Calculated properties

Within HSE06@PBE, Cl4MgSr [#36] is found to have a calculated lowest direct bandgap of 6.261 eV.
SiTi [#65] (under uniaxial strain of +1% in the [010] direction) was studied in PBEsol, where its volume equals 14.3 Å^3/atom.